## BiPS4 in Ibca, (011)-oriented surface, top layer 2 S, then BiS3, from the bulk band edges
HSE results
electron affinity χ: 4.33 eV

## Ga2TiO5 in Cmcm, (100)-oriented surface, top layer Ga2TiO5, then Ga2TiO5, from the bulk band edges
r²SCAN results
electron affinity χ: 3.60 eV

## MnCrO4 in Cmcm, (112)-oriented surface, top layer O, then O, from the bulk band edges
r²SCAN+U results
electron affinity χ: 5.90 eV

## Cd2OS in Cm, (30-1)-oriented surface, top layer CdOS (out of CdO2S2), then Cd, from the bulk band edges
r²SCAN results
electron affinity χ: 5.66 eV

## C16H12N2O5Pb in C2/c, (010)-oriented surface, top layer 2 O, then 2 H, from the bulk band edges
HSE results
electron affinity χ: 3.18 eV

## KMnO4 in Pnma, (100)-oriented surface, top layer O, then Mn, 2 O and KO, from the bulk band edges
HSE results
electron affinity χ: 6.08 eV

## Cs3Cr2Cl9 in P63/mmc, (10-10)-oriented surface, top layer a half-occupied layer of Cs, then Cl, from the bulk band edges
HSE results
electron affinity χ: 3.10 eV

## cubic RbNiF3 in Pm-3m, (210) surface, ending in half a plane of RbF over NiF2, from the bulk band edges
r²SCAN+U results
electron affinity χ: 1.69 eV

## KSb4F13 in I-4, (100)-oriented surface, top layer F, then F, Sb and F, from the bulk band edges
HSE results
electron affinity χ: 2.58 eV

## CuCo(PO4)2 in P21/m, (001) surface, ending in O over P, from the bulk band edges
HSE results
remark: The electron affinity lies outside the usual range, so it may be wrong
electron affinity χ: 8.16 eV

## MgRuO4 in P2/c, (110)-oriented surface, top layer 2 O (out of 3 O), then O (out of 3 O) and O, from the bulk band edges
r²SCAN results
electron affinity χ: 6.10 eV

## AgCuTiTe3 in C2/m, (010)-oriented surface, top layer AgCuTiTe3, then AgCuTiTe3, from the bulk band edges
HSE results
electron affinity χ: 4.76 eV